Simulation summary

Task: estimate the DD-r2SCAN result for yttrium-site vanadium in cubic yttrium sesquioxide in Ia-3, cubic (at the Y site with 6 O neighbors (average distance 2.28 Å), spin moment 1 μB in the +3 charge state and 0 μB in the +2 charge state) (remark: such values missed their lab check).
Answer: relaxation energy in charge state +3, from the equilibrium geometry of charge state +2 1.35 eV, Huang–Rhys factor in charge state +3, starting from the geometry of charge state +2 38, effective phonon frequency ħΩ for charge state +3 in the +3/+2 configuration coordinate diagram 31 meV, relaxation energy in charge state +2, from the equilibrium geometry of charge state +3 1.43 eV, Huang–Rhys factor in charge state +2, starting from the geometry of charge state +3 40 and effective phonon frequency ħΩ for charge state +2 in the +3/+2 configuration coordinate diagram 31 meV

Q: What does PBEsol on r2SCAN geometries give for Os solute in trigonal tantalum heminitride in P-31m, trigonal (rich limits from the elemental reference phases or the onset of spontaneous vacancy formation, neglecting secondary compound phases) (remark: the same calculation in r2SCAN missed its lab check)?
A: The equilibrium activation energy for diffusion by the Ta vacancy mechanism, relative to its most stable site (Ta-rich limit) is 5.71 eV and the activation energy for Ta-vacancy-mediated diffusion at equilibrium under N-rich conditions, referenced to the most stable site is 4.12 eV.

Task: estimate the rev-vdW-DF2 on r2SCAN+rVV10 geometries result for the reaction Zn-O + NH3 → Zn-NH2 + H-O of one molecule with one Zn-O bond in a-ZnSnO3 (3-bond average, typical sites) (remark: barely checked against measurements; a learned potential made the glass; probably about 0.2 eV too low, to judge by coupled cluster on molecules; the search is unsure in glasses with a metal; at some sites it includes a lasting rearrangement of the glass; at some sites the energy may include a settling of the glass).
Answer: reaction barrier measured from the free molecule and the empty glass 1.97 eV

Task: estimate the HSE06 + one-dimensional multiphonon theory result for B on Si's site next to C on N's site in beta-Si3N4 in P63/m (on the N site with 3 Si neighbours at a mean 1.73 Å, net spin 0 μB at charge +2 and 1 μB at charge +1) (remark: depends on where the coupling is taken; such values missed their lab check badly, and real capture can be far faster).
Answer: σp(T = 300 K) for direct multiphonon capture of a hole at a defect of charge +1 1.6e-24 cm², σp(T = 450 K) for direct multiphonon capture of a hole at a defect of charge +1 1.9e-22 cm² and hole capture coefficient Cp at 300 K by direct multiphonon capture, initial charge state +1 1.9e-17 cm³/s

Task: estimate the HSE06 (partly with r2SCAN force constants) + T-matrix and Boltzmann transport result for the Gd_Zn defect in rhombohedral IGZO in R3m, rhombohedral (single-mode RTA at T = 300 K, ordered approximant, net defect charge +1 e, 1×10²⁶ defects/m³, e-ph scattering omitted) (remark: the same calculation in r2SCAN missed its lab check on dopants that give free carriers; the defect's scattering is probably a little low; the real, disordered material conducts heat much less well).
Answer: frequency below which phonons carry 50% of the heat 1.3 THz and MFP at the 50% point of the phonon thermal conductivity accumulation function 150 nm

Task: estimate the PBEsol on HSE06 geometries result for the (Li_Al–Sc_Al) defect complex in wurtzite aluminium nitride (charge +1, spin 3/2, about Cs symmetry, nucleus: Al with 4 N at 1.87 to 1.89 Å, 5.1 Å from the atom with the most spin, mean of 2 alike).
Answer: ²⁷Al quadrupolar coupling constant 2.94 MHz and N↑ − N↓ in the atom's Voronoi cell 0.000 electrons

Task: estimate the DFT-r2SCAN result for a Ga atom (bonded to 4 O; 3.90 Å from the defect) at an O vacancy holding two H (charge 0; as two H on metals; the missing O was bonded to 1 In, 1 Ga and 1 Zn; nearest metals Ga at 1.8 Å, Zn at 1.9 Å, In at 2.2 Å, Ga at 3.2 Å and Ga at 3.5 Å) in amorphous oxide with a metal composition of In:Ga:Zn = 3:2:1 (remark: such values missed their lab check; a learned potential made the glass).
Answer: C_Q(⁷¹Ga) 21.7 MHz and η (EFG) 0.67

Task: estimate the B3LYP-D4/C-PCM result for the aqueous cleavage of the Si-C bond of Si(OSiH3)2(OH)-CH3 (a cluster model of a low-k organosilicate) by F⁻ with NH4⁺ (3 further explicit waters, etchant at 1 mol/L, its parts already together, direct path with no adduct) (remark: this method missed its lab check).
Answer: increase in Gibbs energy at 25 °C across the pair of points setting the barrier in ωB97M-V 204.3 kJ/mol

Task: estimate the LC-ωPBE-D3(BJ)/SMD//B3LYP-D4 result for the aqueous oxidation of the In-As bond of In(OH)2(H2O)-AsH2 (a cluster model of InAs) by H2O2 (no further explicit waters, etchant at 1 mol/L, multistep oxidation) (remark: this method missed its lab check; the change with temperature is unreliable; B3LYP-D4 and ωB97M-V disagree, so the saddle may be misplaced; the metal has fewer neighbors than in many solids, so may react far more easily than its film; the metal may hold too few waters; ωB97M-V's barriers on metals are below measured ones).
Answer: log10 of the reaction rate per bond in 1/s from the Eyring equation at 80 °C with 1 M etchant -9.7

Task: estimate the TASK result for N_O near the SiO2/GaN heterointerface on the polar faces (2.0 Å on the SiO2 side of interface 2 (N-face GaN(000-1)/a-SiO2), 1 Ga + 1 Si coordinated site) (remark: one site in one model; shallow levels aren't counted).
Answer: equilibrium trap charge state with the Fermi level at Ev of GaN 2 e and stable charge state at the CBM of GaN -1 e

Task: estimate the RPBE//rev-vdW-DF2 result for the surface reaction CCCHO(ads) + O(ads) → CCCO(ads) + OH(ads) on Rh(100).
Answer: activation energy Ea (reference: reactants adsorbed separately) 0.98 eV

Q: What does r2SCAN+rVV10 give for a gain peak (mostly the antisymmetric N-C stretch of CH3 bonded to N) in the infrared difference spectrum (after less before, reacting groups only, field normal to the surface, 20 cm-1 line width) of the step O-H* + Mo(NMe2)4 → O-Mo(NMe2)3* + HNMe2 on α-cristobalite SiO2(101) with 4.9 single silanols per nm² (1.6 nm² cell) (remark: not checked against measurements; the product may have lower forms)?
A: The integrated absorption intensity A gained per cell, as for one IR line of equal height is 11 km/mol.